Hf2Zr3C2N3 (Cm), neutral Zr-on-Hf antisite (next to 6 N), 30-atom cell, from the pure elements
functional: r2SCAN+SOC
remark: doubtful: it includes the strain energy of another functional's geometry
defect formation enthalpy ΔHf: -0.1 eV

AlB2-type yttrium disilicide, Mg_Y, 1 in 8
functional: HSE06
electronic density of states near the Fermi level (within about 0.4 eV): 0.444 states/eV per atom